Calculated properties

r2SCAN meta-GGA gives an In atom (bonded to 5 O and 1 H; to 6 O without the defect; 2.13 Å from the defect) at an O vacancy holding one H (charge +1; as H on metal; the missing O was bonded to 1 In, 1 Ga and 1 Zn; nearest metals Ga at 1.8 Å, Zn at 1.9 Å, In at 2.2 Å, Zn at 3.2 Å and Ga at 3.2 Å) in non-crystalline InGaZnO4 formed by cooling at 270 kelvin per picosecond (remark: not checked against measurements; a learned potential made the glass; without the cell's charged background, about 0.2 eV higher per unit of positive charge; with the core hole its sign may differ) an In 1s binding energy shift in the initial-state approximation, relative to the In mean in the pristine film of 0.22 eV and a defect-induced initial-state shift in the In 1s binding energy of the same atom of 0.58 eV.